DFT results

According to r2SCAN meta-GGA, RuPdZnTe (P4̄m2) has a formation energy of -0.2 eV per atom.
At the HSE06 hybrid DFT level, Al₂GeO₅ (Cc) shows a volume of 9 Å³ per atom.
At the r2SCAN meta-GGA level, NdTaO₄ (P2₁/c) shows an electron self-trapping energy of 0.25 eV and a depth of the self-trapped electron's level of 1.05 eV.
According to r2SCAN meta-GGA, a (112̄2) slab of Hf₃Nb₄N₈ (P6₃/mmc) has a surface energy of 2.4 J/m².